formula  case  theory  remark  vertical emission energy if radiative (hole capture at charge 0) [eV]  vertical photoionization energy (hole release from charge +1) [eV]
m-HfO$_{2}$  In–vacancy defect pair ($\mathrm{In_{Hf}}$–$\mathrm{V_{O}}$), on O bonded to 3 Hf at 2.08 Å on average, magnetization 0 μB per cell at charge +1 and 1 μB per cell at charge 0  HISS  one charge is never the lowest (negative U); the host also self-traps holes; such values missed their lab check  2.94  5.93